reaction Ir(cod)(Cp)* → Ir(cod)* + (Cp)* on Ir(211), cod: 1,5-cyclooctadiene
functional: harmonic transition-state theory on optB88-vdW//rev-vdW-DF2
remark: the same calculation in rev-vdW-DF2 missed its lab check on barriers; the path may rise further; only an estimate, as no saddle converged
log10 of the forward rate constant in s⁻¹ (200 °C): 7.0
log10 of the forward rate constant in s⁻¹ (300 °C): 7.9
log10 of the forward rate constant in s⁻¹ (400 °C): 8.6
log10 of the backward rate constant in s⁻¹ (300 °C, per site at unit coverages): -22.9
log10 of the reaction probability per collision from the gas (300 °C): 0.0

GaAs (space group F-43m) doped with 8.1×10²⁰ cm⁻³ Zn occupying 3.7% of the Ga sublattice, neutral dopants arranged periodically, fixed undoped r2SCAN cell, without spin-orbit interaction
functional: HSE06 on r²SCAN geometries
remark: not checked against measurements
shift of the valence band edge on doping (aligned at the host's cores): 0.122 eV
spectral weight kept by the valence band edge: 97 %
share of the valence band edge on Zn: 2.1 %
shift of the conduction band edge on doping (aligned at the host's cores): 0.063 eV
spectral weight kept by the conduction band edge: 97 %
share of the conduction band edge on Zn: 0.4 %

a-InGaZnO4 (low density, 5.53 g/cc), O atom (neighbours Ga at 1.80 Å (which has 4 O), Zn at 1.91 Å (4 O), Zn at 2.01 Å (4 O), Zn at 2.33 Å (4 O); 2.69 Å from the defect) at interstitial H (charge -1; as H on metal; nearest metals Zn at 1.7 Å, Zn at 1.9 Å, Zn at 2.1 Å, Ga at 2.7 Å and Zn at 2.7 Å)
functional: DFT (r2SCAN)
remark: such values missed their lab check; a learned potential made the glass; usually not the lowest form at this charge; the sign means little, as η is near 1
quadrupole coupling C_Q of ¹⁷O: -3.69 MHz
field-gradient asymmetry η: 0.95

amorphous TiO2 with 4.1 OH/nm², reaction O-[C3H9Si]* + Ti(NMe2)4 → O-Ti(NMe2)3* + [C3H9Si]NMe2 (Ti(NMe2)4 = tetrakis(dimethylamido)titanium) at a full inhibitor layer of (dimethylamino)trimethylsilane (bound by SiMe3(NMe2) + H* → SiC3H9* + C2H7N; 3.4 per nm²), less one molecule per cell,, in-plane cell area 1.46 nm²
functional: r²SCAN+rVV10
remark: one patch of a glass that a learned potential made
reacting Si-N distance at the transition state: 2.06 Å
reacting Ti-O distance at the transition state: 2.15 Å
reacting Si-O distance at the transition state: 1.90 Å
reacting Ti-N distance at the transition state: 2.17 Å

Pca2_1 ZrO2:(Gd,Ga) with 6.25% Gd and 6.25% Ga on the cation sublattice and 3.12% charge-compensating V_O on the O sublattice, zero stress, one Zr28Gd2Ga2O62 special quasirandom structure (SQS)
functional: DFT-PBEsol
remark: not checked against measurements; uncertain, as one strain is very soft
Hill bulk modulus: 181 GPa
Hill shear modulus: 74 GPa

amorphous SiO2 capped with amorphous La2O3, O atom (bonded to 4 La at 2.31 to 2.61 Å; 6.1 Å into the amorphous La2O3 from the interface) in a stack
functional: PBEsol ΔSCF on HSE06 geometries
remark: atoms' shifts narrowly missed their lab check; one small model of the interface
core-level O 1s binding-energy shift (relative to the mean line inside the amorphous La2O3): 0.21 eV
initial-state part of the O 1s shift (relative to the mean line inside the amorphous La2O3): 0.20 eV
final-state (screening) part of the O 1s shift (relative to the mean line inside the amorphous La2O3): 0.01 eV

an isolated pair of neutral He and Mn atoms, lowest electronic state found
functional: scalar-relativistic r²SCAN
highest occupied orbital energy (0.25 Å apart): -3.23 eV
highest occupied orbital energy (0.3 Å apart): -3.11 eV
highest occupied orbital energy (0.35 Å apart): -4.30 eV
highest occupied orbital energy (0.4 Å apart): -4.68 eV
highest occupied orbital energy (0.45 Å apart): -5.03 eV
highest occupied orbital energy (0.5 Å apart): -5.24 eV

gas-phase reaction SiMe3Cl → SiMe3 + Cl
functional: a collision-limit estimate on ωB97M-V//PBE0-D3(BJ)
remark: not checked against measurements
log10 of an upper bound on the high-pressure rate constant in s⁻¹ (200 °C): -38.2
log10 of an upper bound on the high-pressure rate constant in s⁻¹ (300 °C): -28.6
log10 of an upper bound on the high-pressure rate constant in s⁻¹ (400 °C): -21.8

the gas-phase dissociation C7F8 → C6F5 + CF3, parent molecule: octafluorotoluene
functional: r²SCAN-D4//ωB97X-D3(BJ)
remark: not checked against measurements
bond dissociation energy at 0 K: 4.28 eV

bare, unpassivated (110) RuAl, surface Ru atom (bonded to H, 6 Al and 4 Ru; level with the adsorbate-free surface's top heavy atom; one of 2 alike) beside reacted SiH4 (split into SiH2 (on Ru) and 2 × H (on Ru)), coverage 1.00 × 10¹⁴ cm⁻²
functional: RPBE ΔSCF on r²SCAN+rVV10 geometries
remark: its lab check passed, but had no case like this; other products may be lower
core-level Ru 3d5/2 binding-energy shift (relative to the substrate's own line): -0.02 eV

YPt2Sn (space group P63/mmc), r2SCAN structure
functional: DFT (r2SCAN)
ballistic conductance per area (across the (0001) plane): 0.348 ×10¹⁵ S/m²
ballistic conductance per area (across the (10-10) plane): 0.581 ×10¹⁵ S/m²
ballistic conductance per area (across the (11-20) plane): 0.563 ×10¹⁵ S/m²
ballistic conductance per area (across the (10-11) plane): 0.553 ×10¹⁵ S/m²

two-atom system of uncharged Be and Ge in free space, putative electronic ground state
functional: scalar-relativistic r²SCAN
highest occupied orbital energy (0.1 Å apart): -8.89 eV
highest occupied orbital energy (0.125 Å apart): -8.71 eV
highest occupied orbital energy (0.15 Å apart): -8.48 eV
highest occupied orbital energy (0.2 Å apart): -8.18 eV
highest occupied orbital energy (0.25 Å apart): -8.11 eV
highest occupied orbital energy (0.3 Å apart): -8.10 eV